Simulation summary

clean (100)-oriented TiN surface, Cl atom (bonded to Ti of the surface; one of 2 alike) of reacted SOCl2 (split into OS (on Ti) and 2 × Cl (on Ti)), coverage 0.86 per nm² / r2SCAN on r2SCAN+rVV10 geometries (remark: other products may be lower) / Bader charge of Cl (ground state): -0.63 e / Bader charge of Cl (with the core hole, counting its charge): 0.01 e / adsorbate's gain of Bader electrons with the core hole (which overstates the charge transfer): 0.50
adsorbate-free Co(0001), Cl atom (in Cl4W; bonded to W, and to 2 Co of the surface; Cl-W 2.43 Å, Cl-surface Co 2.49 to 2.55 Å) of reacted WCl6 (split into Cl4W (on Co) and 2 × Cl (on Co)), coverage 1.19 per nm² / r2SCAN on r2SCAN+rVV10 geometries (remark: other products may be lower) / Bader charge of Cl (ground state): -0.56 e / Bader charge of Cl (with the core hole, counting its charge): -0.05 e / adsorbate's gain of Bader electrons with the core hole (which overstates the charge transfer): 0.73
AlN(0001) with its top Al layer fully capped by OH and H2O in a 3:1 ratio, Cl atom (bonded to Mo; one of 2 alike) of intact adsorbed MoO2Cl2, coverage 1.00 per nm² / r2SCAN on r2SCAN+rVV10 geometries (remark: the slab has an unscreened polarization field; the surface is metastable, as it has a lower form; less sure, as electrons probably drifted into a level that the hole pulls down) / Bader charge of Cl (with the core hole, counting its charge): 0.12 e / adsorbate's gain of Bader electrons with the core hole (which overstates the charge transfer): 0.22
hydroxylated m-HfO2(-111) with terminal and bridging OH coverages of 2.3 and 2.3 nm⁻², Cl atom (bonded to Si; accepting an H bond from O) of intact adsorbed SiMeCl3, coverage 0.76 per nm² / r2SCAN on r2SCAN+rVV10 geometries (remark: at best metastable, as a reacted form is lower) / Bader charge of Cl (ground state): -0.76 e / Bader charge of Cl (with the core hole, counting its charge): 0.01 e / adsorbate's gain of Bader electrons with the core hole (which overstates the charge transfer): 0.14